Computed values

Compound  Space group  System  Theory  Remark  Result
Ta2Te3  -  S_{Te} defect (site 2 of 3) in a sheet, 1 in 18  r²SCAN+SOC  doubtful: it includes the strain energy of another functional's geometry  substitutional energy -1.11 eV
PbGe2F6  C2/m  (010) facet, 10.4 Å film  HISS+SOC  -  EA 2.21 eV
Ga3Co3Ge  R-3m  -  BLYP  -  density of states N(E) averaged over approximately EF ± 0.4 eV 0.611 states/eV per atom; DOS spin polarization near EF -7.80 %; largest single-site spin moment (m_max) 0.371 μB
Ti4C3Ge  P63/mmc  In substituting for Ge, 16.7% In  r2SCAN  -  density of states N(E) averaged over approximately EF ± 0.4 eV 0.271 states/eV per atom
AlAg5La6  -  (010) surface slab, about 8 Å thick ({110} on the underlying cubic axes), with Zn for the outermost Ag  HSE06  -  vacuum work function 3.03 eV
AuRb2Cl  R-3m  (10-10) facet, 8.1 Å film  r2SCAN  -  EA 1.99 eV
Sn3ZnPd4La4  Pm  -  r2SCAN  -  shear sound speed (polycrystalline) 1.746 km/s; Debye characteristic temperature from elastic data 203.1 K
InZnAsSe  R3m  -  HSE06  -  calculated largest gap near EF 0.987 eV; calculated occupied-unoccupied gap 0.987 eV
dihafnium silicide (Hf2Si)  -  (100) surface slab, about 10 Å thick  WC  -  vacuum work function 3.12 eV
ordered Zr0.5Ti0.5Se1.5Te0.5  P3m1  neutral Te_{Ti} defect, 54-atom cell  r²SCAN+D3(BJ)  -  average nearest-neighbor outward relaxation at the defect site 0.171 Å; max. displacement of host atoms 0.236 Å
Al3B5N5P3  Cm  -  rVV10  -  lowest optical phonon frequency at Γ (imaginary shown as negative) 81.69 cm⁻¹
Lu2Ge2O7  C2/m  Cl substituting for O (site 3 of 3), 1 in 21  r2SCAN  -  substitutional energy 3.78 eV
AuRh2Ti3  P4/mmm  Mn_{Ti} defect (next to 8 Rh and 4 Ti), 1 in 12  r2SCAN  -  density of states N(E) averaged over approximately EF ± 0.4 eV 0.773 states/eV per atom; DOS spin polarization near EF 16.20 %; net spin magnetization integrated over the cell 12.38 μB; largest single-site spin moment (m_max) 4.060 μB
CoLaC  P2_1/c  (010) facet, 12.5 Å film  r²SCAN+rVV10  -  vacuum work function 2.59 eV
Ni2Cu4Sc5Mg  Cm  -  PET-OMat-S (machine-learned potential)  -  shear modulus (VRH average) 38.24 GPa; Hill-averaged Young's modulus 100.8 GPa; largest normal-mode wavenumber at the simulation cell's Brillouin-zone center 262.5 cm⁻¹; energy of mixing ΔE_mix (reference states: MgSc5Cu6 and MgSc5Ni6, both in space group Immm) -6.078 meV per atom; νH 0.317; polycrystalline P-wave velocity 5.234 km/s
BeZnS2  Pmc21  (010) surface, 6.3 Å film  r²SCAN+D3(BJ)  -  E_vac − E_VBM 6.32 eV
ilmenite lithium niobate  -  Ta_{Li} defect, 1 in 8  LDA  doubtful: it includes the strain energy of another functional's geometry  substitutional energy 1.78 eV
In2ZnSr2  C2/m  Ga_{Zn} defect, 1 in 6  r2SCAN  -  density of states N(E) averaged over approximately EF ± 0.4 eV 0.590 states/eV per atom
ordered LaRh2Ge1.5Si0.5  P-4m2  neutral v_{Ge} defect (4-fold site), 40-atom cell  vdW-DF3-opt2  -  density of states N(E) averaged over approximately EF ± 0.4 eV 0.605 states/eV per atom
SnPd2Y  P6_3/mmc  (10-10) facet, 7.8 Å film  mBEEF  -  vacuum work function 3.67 eV
ordered W0.75Mo0.25Se1.25Te0.75  P1  -  HSE03+SOC  -  calculated largest gap near EF 1.099 eV; calculated occupied-unoccupied gap 1.099 eV
PbSr4S5  I4/mmm  (100) facet, 4.2 Å film  HISS  -  calculated energy gap 3.29 eV
ordered Hf0.25Zr0.75Se1.5Te0.5  P3m1  neutral Se_{i} defect, 36-atom cell  optB88-vdW  -  density of states N(E) averaged over approximately EF ± 0.4 eV 0.251 states/eV per atom
Hf4Rh3Zn  I4/mmm  (100) surface, 9.2 Å film  r²SCAN+SOC  -  vacuum work function 4.09 eV
ordered Cd0.6Hg0.4Te  Cm  Cl_{Te} defect (next to 4 Cd), 1 in 15  r²SCAN+D4+SOC  doubtful: it includes the strain energy of another functional's geometry  substitutional energy 0.15 eV
InBP2  P3m1  Cd_{In} defect (site 1 of 2), 1 in 8  r2SCAN  -  density of states N(E) averaged over approximately EF ± 0.4 eV 0.124 states/eV per atom
FeSi  Pm-3m  Ga substituting for Si, 1 in 16  r²SCAN+rVV10  -  substitutional energy 0.49 eV
Ba7Sb4O  C2/m  (010) facet, 8.5 Å film  HSE06  -  E_vac − E_VBM 3.22 eV
Rb2MgCl2Br2  I4/mmm  (100) surface, 7.5 Å film  HSE06  -  EA 1.70 eV
Ir5Pt  Cmmm  -  MACE-MPA-0 (machine-learned potential)  -  lowest optical phonon frequency at Γ (imaginary shown as negative) 111.4 cm⁻¹
Mo6Ni7  R-3m  -  r²SCAN+rVV10  -  density of states N(E) averaged over approximately EF ± 0.4 eV 1.122 states/eV per atom
Ag  Fm-3m  Re substituting for Ag, 1 in 27  AM05  doubtful: it includes the strain energy of another functional's geometry  substitutional energy 3.54 eV